| Compound | Space group | Case | Theory | Result |
|---|---|---|---|---|
| S1 Te1 W1 | R3m, #160 | at p = 4.5 GPa | r²SCAN+D3(BJ) | a-axis length 3.304 Å; lattice parameter c 18.93 Å; D_calc 9.559 g/cm3; average distance from each atom to its closest neighbor 2.505 Å; min. Te–1NN distance 2.694 Å; longest center-to-vertex distance in the Te coordination polyhedron 2.694 Å |
| Cd2HgZn2S5 | R3m | - | DFT (r2SCAN) | a-axis length 4.005 Å; lattice parameter c 49.87 Å; D_calc 5.152 g/cm3; average distance from each atom to its closest neighbor 2.418 Å |